| formula | space group | system | functional | remark | ¹³C hyperfine A-tensor eigenvalue closest to zero [MHz] | intermediate-magnitude principal value of the ¹³C hyperfine tensor [MHz] | largest-magnitude principal value of the ¹³C hyperfine tensor [MHz] | core spin-polarisation contribution to the ¹³C Fermi contact term [MHz] |
|---|---|---|---|---|---|---|---|---|
| 4H-SiC | P63mc | Al on Si's site next to interstitial C, 4H polytype, charge 0, spin 1/2, on the quasi-cubic site of Si, about Cs symmetry, nucleus: C with 3 Si at 1.85 to 1.86 Å and 1 Al at 1.94 Å, 2.84 Å from the atom with the most spin, mean of 2 alike | HSE06 | - | 10.7 | 10.8 | 14.7 | -0.67 |
| C | No. 227 | vacancy neighboring a hydrogen interstitial defect (Vac_{C}–H_{i}), charge -2, spin 1/2, about Cs symmetry, nucleus: C with 4 C at 1.53 to 1.55 Å, 2.43 Å from the atom with the most spin, mean of 4 alike | HSE06 | - | 17.5 | 17.7 | 25.4 | -2.43 |
| beta-Ga2O3 | No. 12 | carbon at the oxygen position neighboring fluorine at the oxygen position (C_{O}–F_{O}), charge 0, spin 1/2, on the O site with 3 Ga at a mean 1.91 Å and the O site with 3 Ga at a mean 1.87 Å, about C1 symmetry, nucleus: C with 3 Ga at 1.87 to 1.89 Å, part of the defect and with the most spin | HSE06 | this charge is never the stable one | 8.70 | 9.28 | 220 | -82.3 |